First-principles data

When Cu substituting for Cr in BaCrS2 (space group P4/nmm) (1 in 8) is calculated with vdW-DF-C09 (remark: doubtful: it includes the strain energy of another functional's geometry), the substitution energy is -0.07 eV. When a Mo(i) (q = 0) center in MoPd12 (space group Im-3) (palladium-rich, 26 atoms/cell) is calculated with LAK (remark: doubtful: it includes the strain energy of another functional's geometry), the defect formation energy is 3.59 eV. When Cu2ZnSnS4 (space group I-42m) is calculated with r2SCAN+SOC, the computed widest gap near the Fermi level is 0.379 eV and the computed gap between filled and empty levels is 0.379 eV. When the (110) facet of CuInSn2 (space group P4/mmm) (6.8 Å thick film) is calculated with r2SCAN+SOC, the density of states within about 0.2 eV of the Fermi level is 0.307 states/eV per atom. We ran EAM (force field) on Ni4Au2CuAg2 (space group C2/m) and found that its shear modulus (Hill average) is 29.17 GPa, its Young's modulus (Hill average) is 81.11 GPa, its highest zone-centre vibration of the computed cell is 216.6 cm⁻¹, its energy of mixing from Ni4Au2Ag3 and Ni4Au2Cu3 in the C2/m structure is -5.287 meV/atom, its Poisson's ratio (Hill average) is 0.390 and its longitudinal speed of sound in a polycrystal is 3.681 km/s. When Zr4NbZn3 (space group P4/mmm) is calculated with PBEsol, the energy of formation is -0.20 eV/atom. When TaNb5Al7 (space group R3m) is calculated with r2SCAN, the volume is 16.2 Å³/atom. We ran optB88-vdW on Mn2Co4Au2N (space group I4/mmm) and found that its density of states within about 0.4 eV of the Fermi level is 0.863 states/eV per atom, its spin polarisation near the Fermi level is -13.95 % and its largest spin moment on one atom is 2.793 μB. When a Ge(Sb) center (8-fold site) in Cs6AlSb3 (space group P2_1/m) (substituted fraction x = 1/12) is calculated with SCAN0, the net spin moment of the cell is 1 μB and the largest spin moment on one atom is 0.284 μB. We ran MS-PBEl on the (101) facet of NbPd2Al3 (space group P4/mmm) (8.5 Å thick film) and found that its work function is 4.27 eV. When ordered RbAl0.5In0.5BiH (space group Pm) is calculated with PBEsol, the energy of mixing from RbInBiH and RbAlBiH in the P3m1 structure is 1.483 meV/atom. When a Se(Te) (q = 0) center in Al2TeSe4 (space group I4/m) (simulation box of 28 atoms) is calculated with r2SCAN, the mean outward shift of the defect site's first shell of neighbours is -0.145 Å and the largest shift of a host atom is 0.145 Å. When the (100) surface of HfGa2 (space group Cmmm) (5.9 Å film) is calculated with r2SCAN, the surface energy is 1.66 J/m2. We ran rMS-RPBEl on the (001) facet of BaAg2HfSe4 (space group I222) (12.7 Å thick film) and found that its electron affinity is 3.47 eV. When vanadium replacing zirconium in a sheet of ZrS2 (dopant: V, 6.25%) is calculated with HSE06 (remark: doubtful), the ionization energy is 7.03 eV. When La2PdPtGa4Al8 (space group I4/mmm) is calculated with PBEsol, the energy of formation is -0.68 eV/atom. When a C(i) (q = 0) center in WP2 (space group C2/m) (simulation box of 36 atoms) is calculated with HISS, the density of states within about 0.4 eV of the Fermi level is 0.189 states/eV per atom. When the (10-10) facet of Ca2Cu3 (space group P-3m1) (10.6 Å thick film) is calculated with r2SCAN, the mean distance to the nearest neighbour is 2.573 Å, the distance between the film's outermost nuclei is 9.291 Å and the shortest distance between two atoms is 2.392 Å. We ran PBEsol on TiTaMo2 (space group P4mm) and found that its elastic constant C13 is 141.7 GPa, its elastic constant C33 is 288.3 GPa, its elastic constant C44 is 70.00 GPa, its Poisson's ratio (Hill average) is 0.328, its longitudinal speed of sound in a polycrystal is 5.335 km/s and its transverse speed of sound in a polycrystal is 2.697 km/s. When Pt10In5Ga (space group P2/m) is calculated with PET-OMat-S (machine-learned potential), the shear modulus (Hill average) is 46.57 GPa, the Young's modulus (Hill average) is 127.6 GPa, the highest zone-centre vibration of the computed cell is 193.7 cm⁻¹, the energy of mixing from Pt5Ga3 and Pt5In3 in the Pbam structure is -1.273 meV/atom, the Poisson's ratio (Hill average) is 0.370 and the longitudinal speed of sound in a polycrystal is 3.778 km/s. We ran r2SCAN on Zr substituting for Sc (4-fold site) in CaMgSc4O8 (space group R3m) (1 in 16) and found that its computed widest gap near the Fermi level is 4.340 eV and its computed gap between filled and empty levels is 0.000 eV. We ran LDA on the (110) facet of TaNbCrRu (space group P4mm) (10.9 Å thick film) (remark: doubtful: it includes the strain energy of another functional's geometry) and found that its surface energy is 3.08 J/m2. When the (110) facet of ZrAgAl (space group Cmcm) (9.1 Å thick film) is calculated with PBEsol, the density of states within about 0.2 eV of the Fermi level is 0.776 states/eV per atom. We ran r2SCAN on Pb substituting for Si in Nb5Cu4Si4 (space group I4/m) (1 in 12) (remark: doubtful: two programs disagree under PBEsol) and found that its substitution energy is 3.32 eV. We ran r2SCAN on an Al(Zn) center in Mg2Cu3Zn (space group P6_3/mmc) (substituted fraction x = 1/6) and found that its substitution energy is -0.36 eV. We ran r2SCAN on a V(Pt) (q = 0) center (site 2 of 2) in RuPt4NiGe4 (space group Amm2) (pure-element reservoirs, 30-atom supercell) and found that its defect formation energy is 1.23 eV. When Ni5Cu7 (space group P3m1) is calculated with PBEsol, the energy of formation is 0.02 eV/atom. When a neutral K vacancy (12-fold site) in K3BiAs6Se12 (space group P-3) (44-atom cell, from the pure elements) is calculated with HSE06 (remark: doubtful: it includes the strain energy of another functional's geometry), the defect formation energy is 3.64 eV. When VMoIr10 (space group Imm2) is calculated with HSE06, the computed band gap is 0.00 eV. We ran r2SCAN on LaSb2O4Cl (space group P4/mmm) and found that its computed band gap is 0.95 eV. When N substituting for O (4-fold site) in Ba2Sc2O5 (space group Cm) (1 in 20) is calculated with HISS, the computed widest gap near the Fermi level is 3.470 eV, the computed gap between filled and empty levels is 3.470 eV, the net spin moment of the cell is 1 μB and the largest spin moment on one atom is 0.737 μB. We ran optB88-vdW on a V(Se) (q = 0) center (site 3 of 4) in HfPt2S2Se4 (space group P3m1) (pure-element reservoirs, 36-atom supercell) (remark: doubtful: it includes the strain energy of another functional's geometry) and found that its defect formation energy is 1.81 eV.